Within r2SCAN+rVV10, Cs3In2As3 (C2/m) is found to have a shear modulus of 8 GPa and a Young's modulus of 20 GPa.

As4 Ru1 (C2/c, No. 15) was studied in r2SCAN+rVV10, where its shear modulus equals 78 GPa and its Young's modulus equals 193 GPa.

orthorhombic perovskite NaSbO3 was studied in r²SCAN, where its shear modulus equals 107 GPa and its Young's modulus equals 259 GPa.

MgNiP2O7 (P21) was studied in r2SCAN+U, where its shear modulus equals 46 GPa and its Young's modulus equals 113 GPa.

O8 Rb1 Sc1 Ti1 V2 (Cm, No. 8) was studied in r2SCAN+U, where its shear modulus equals 55 GPa and its Young's modulus equals 147 GPa.

Within r²SCAN, B4 Ru1 V1 (Pmmn, No. 59) is found to have a shear modulus of 237 GPa and a Young's modulus of 555 GPa.

Bi1 In1 Se2 (C2, No. 5) was studied in r²SCAN, where its shear modulus equals 6 GPa and its Young's modulus equals 17 GPa.

Within r2SCAN+U, Ba7 Fe2 K1 Nb3 O24 Ti3 (R3m, No. 160) is found to have a shear modulus of 86 GPa and a Young's modulus of 214 GPa.

Within r²SCAN, N4 Sc3 Zr2 (R-3m, No. 166) is found to have a shear modulus of 91 GPa and a Young's modulus of 232 GPa.

Within r²SCAN, chalcopyrite BeSiN2 is found to have a shear modulus of 188 GPa and a Young's modulus of 447 GPa.

Cr1 N2 Ta1 (P63/mmc, No. 194) was studied in GGA-PBEsol, where its shear modulus equals 220 GPa and its Young's modulus equals 535 GPa.

Within r2SCAN+rVV10, (PH4)Cl·3HF (P1, No. 1) is found to have a shear modulus of 7 GPa and a Young's modulus of 18 GPa.

Ge1 Ru2 Ti1 (Fm-3m, No. 225) was studied in r2SCAN+rVV10, where its shear modulus equals 137 GPa and its Young's modulus equals 349 GPa.

Within GGA-PBEsol, Au1 Li2 (Fm-3m, No. 225) is found to have a shear modulus of 4 GPa and a Young's modulus of 12 GPa.

Within r²SCAN, Hf1 N1 Ta1 (P3m1, No. 156) is found to have a shear modulus of 137 GPa and a Young's modulus of 346 GPa.

B1 Be1 Mg1 N1 (P-3m1, No. 164) was studied in r²SCAN, where its shear modulus equals 135 GPa and its Young's modulus equals 323 GPa.

La2 N3 Nb1 O3 Ti1 (Pm, No. 6) was studied in r²SCAN, where its shear modulus equals 92 GPa and its Young's modulus equals 232 GPa.

Within r2SCAN+U, CaV2O4 (P2/c) is found to have a shear modulus of 67 GPa and a Young's modulus of 171 GPa.

Within r2SCAN+rVV10, Ba1 S4 Sn1 Zn1 (Ama2, No. 40) is found to have a shear modulus of 19 GPa and a Young's modulus of 49 GPa.

Within r²SCAN, Mg1 Sb2 Se4 (R-3m, No. 166) is found to have a shear modulus of 16 GPa and a Young's modulus of 40 GPa.

Co3 Ni1 Si4 (R3, No. 146) was studied in r²SCAN, where its shear modulus equals 119 GPa and its Young's modulus equals 307 GPa.

Within r2SCAN+rVV10, O8 Sn7 Zn1 (R3, No. 146) is found to have a shear modulus of 16 GPa and a Young's modulus of 41 GPa.

Ni3 Rh8 (C2/m, No. 12) was studied in r²SCAN, where its shear modulus equals 127 GPa and its Young's modulus equals 325 GPa.

MoO3 (C2/m) was studied in r2SCAN+rVV10, where its shear modulus equals 33 GPa and its Young's modulus equals 78 GPa.